DFT results

Task: estimate the r2SCAN+rVV10 result for the etch step (*NH)(*O)2SiF + HF(g) + H2O(g) → (*O)2SiF2···*NH2 + H2O(g) (HF adding across the Si-N back bond, with H2O as the proton's relay; NH in place of one of the site's O neighbours) on α-cristobalite SiO2(101) with 4.9 single Si-OH groups per nm² (1.63 nm² surface cell) (remark: not checked against measurements).
Answer: co-adsorption energy of both molecules before reaction (negative if bound) -1.28 eV, reaction energy (from the separated reactants to the separated products) -0.61 eV, reaction energy (from the separated reactants to the adsorbed products, before desorption) -1.13 eV and desorption energy of the gaseous product 0.53 eV

Q: What does r2SCAN give for interstitial O in amorphous InGaZnO4 (charge -1, with O bonded to Ga at 1.86 Å, Ga at 1.94 Å) (remark: a learned potential made the glass)?
A: The Bader charge of that O is -1.04 e.

Task: estimate the r2SCAN ΔSCF on r2SCAN+rVV10 geometries result for a C atom (bonded to 3 H and C) of intact adsorbed EtCOOH on non-crystalline HfO2 carrying 6.7 OH per nm² of surface (θ = 0.84 nm⁻²) (remark: not checked against measurements; one small patch, and a learned potential made the glass).
Answer: core-level C 1s binding-energy shift (relative to C bonded to 3 H and C in gaseous EtCOOH) -0.76 eV, initial-state part of the C 1s shift (relative to C bonded to 3 H and C in gaseous EtCOOH) 0.49 eV and final-state (screening) part of the C 1s shift (relative to C bonded to 3 H and C in gaseous EtCOOH) -1.25 eV